Computed values

Formula & System & Theory & Remark & Mean Born dynamical charge of Al [e] & Mean Born dynamical charge of Zr [e] & Mean Born dynamical charge of Ta [e] & Mean Born dynamical charge of O [e] \\
\hline
aluminum and tantalum co-doped tetragonal-phase ZrO$_{2}$ (P42/nmc), at 6.25% and 6.25% of cation sites, respectively & epitaxial constraint: polar phase (001), biaxial strain 0%, orientation of lowest energy for this phase, 1 SQS, Zr$_{28}$Al$_{2}$Ta$_{2}$O$_{64}$ & r2SCAN+rVV10 & the tetragonal cell is distorted, and is tetragonal only on average & 3.27 & 5.38 & 6.34 & -2.65 \\